Calculated properties

1. a-Se-Ge (26 at.% Ge, balance Se): r²SCAN+D3 (remark: a learned potential made the glass) energy of formation -0.138 eV atom⁻¹
2. a-Si:H (46 at.% H, 1.951 g/cm3): r²SCAN+rVV10 (remark: a learned potential made the glass) Young modulus 63.1 GPa, mean coordination 4.00, average nearest-neighbor bond length 2.322 Å, formation energy E_f 0.176 eV atom⁻¹, hydrostatic stress (compression positive) 4.1 GPa
3. amorphous hafnium zirconium yttrium oxide (Zr/(Hf+Zr+Y) = 0.31, Y/(Hf+Zr+Y) = 0.17): r²SCAN+rVV10 (remark: a learned potential made the glass) mass density (ρ) 7.608 g/cm^3, Young modulus 133 GPa, mean number of nearest neighbours around a cation 6.52, average nearest-neighbor bond length 2.154 Å, formation energy E_f -3.74 eV atom⁻¹
4. amorphous Ge9Se72Te19: r²SCAN with HSE06's shift (remark: a learned potential made the glass; this method failed a lab check: Tauc gap, between like materials) calculated Tauc bandgap E_g 1.17 eV
5. amorphous tantalum aluminum oxide (Al/(Ta+Al) = 0.36): r²SCAN+rVV10 (remark: a learned potential made the glass) mass density (ρ) 6.319 g/cm^3, Young modulus 92.5 GPa, mean number of nearest neighbours around a cation 5.10, average nearest-neighbor bond length 1.903 Å, formation energy E_f -3.07 eV atom⁻¹
6. amorphous Si75Y13Sr12 oxide: r²SCAN (remark: a learned potential made the glass) static dielectric constant 6.58
7. amorphous aluminum silicon zirconium magnesium oxide (Si/(Al+Si+Zr+Mg) = 0.21, Zr/(Al+Si+Zr+Mg) = 0.14, Mg/(Al+Si+Zr+Mg) = 0.11): r²SCAN (remark: a learned potential made the glass) static dielectric constant 9.16
8. amorphous Sb36As28Se36: r²SCAN+rVV10 (remark: a learned potential made the glass) mass density (ρ) 5.313 g/cm^3, Young modulus 24.0 GPa, mean coordination 2.74, average nearest-neighbor bond length 2.634 Å, formation energy E_f -0.0427 eV atom⁻¹
9. a-SiAlON (23.6 at.% Si, 17.8 at.% Al, 28.1 at.% O and 30.5 at.% N): r²SCAN+rVV10 (remark: a learned potential made the glass) mass density (ρ) 2.985 g/cm^3, Young modulus 187 GPa, mean number of nearest neighbours around a cation 4.15, average nearest-neighbor bond length 1.766 Å, formation energy E_f -2.03 eV atom⁻¹
10. a-SiAlBLaON (20.8 at.% Si, 11 at.% Al, 4.5 at.% B, 4.5 at.% La, 35 at.% O and 24.3 at.% N): r²SCAN with HSE06's shift (remark: a learned potential made the glass) refractive index at 633 nm 1.811
11. a-Ge-Te-As (38 at.% Te and 22 at.% As, balance Ge): r²SCAN with HSE06's shift (remark: a learned potential made the glass) refractive index at 1550 nm 4.458
12. amorphous tin zinc hafnium oxide (Zn/(Sn+Zn+Hf) = 0.35, Hf/(Sn+Zn+Hf) = 0.26): r²SCAN with HSE06's shift (remark: a learned potential made the glass) calculated Tauc bandgap E_g 3.12 eV, refractive index at 633 nm 2.041
13. amorphous Y64Zr26Nb10 oxide: r²SCAN with HSE06's shift (remark: a learned potential made the glass) calculated Tauc bandgap E_g 4.76 eV, refractive index at 633 nm 2.065
14. a-IGTO (In:Ga:Sn = 58:30:12): r²SCAN+rVV10 (remark: a learned potential made the glass) mass density (ρ) 6.423 g/cm^3, Young modulus 111 GPa, mean number of nearest neighbours around a cation 5.37, average nearest-neighbor bond length 2.075 Å, formation energy E_f -1.84 eV atom⁻¹
15. amorphous Ti40Nb11Bi8Te41 oxide: r²SCAN (remark: a learned potential made the glass) static dielectric constant 25.7
16. amorphous Al66Mg29B5 oxynitride with 8% N: r²SCAN (remark: a learned potential made the glass) static dielectric constant 9.60